Simulation summary

crystal  symmetry  theory  result
Y₂FeGe₂  No. 12  r²SCAN  electrons per atom (filled shells, Ge 4p) 3.1; band centre from the Fermi level (filled shells, Ge 4p) -2.80 eV
Y₂Ag₂Sn₃  No. 63  r²SCAN  electrons per atom (filled shells, Y 4d) 2.1; band centre from the Fermi level (filled shells, Y 4d) -2.37 eV; electrons per atom (filled shells, Ag 4d) 9.8; band centre from the Fermi level (filled shells, Ag 4d) -5.70 eV; electrons per atom (filled shells, Sn 5s) 1.4; band centre from the Fermi level (filled shells, Sn 5s) -8.07 eV
CsGaBr₃  No. 14  r²SCAN+rVV10  electrons per atom (filled shells, Cs 5p) 6.0; band centre from the valence band top (filled shells, Cs 5p) -7.29 eV; electrons per atom (filled shells, Ga 4s) 1.1; band centre from the valence band top (filled shells, Ga 4s) -6.16 eV; electrons per atom (filled shells, Ga 4p) 1.7; electrons per atom (filled shells, Br 4p) 5.4
Ni₂VAl  No. 225  r²SCAN  electrons per atom (filled shells, Ni 3d) 8.9; band centre from the Fermi level (filled shells, Ni 3d) -2.44 eV; electrons per atom (filled shells, V 3d) 3.9; band centre from the Fermi level (filled shells, V 3d) -2.42 eV; electrons per atom (filled shells, Al 3p) 2.7; band centre from the Fermi level (filled shells, Al 3p) -3.85 eV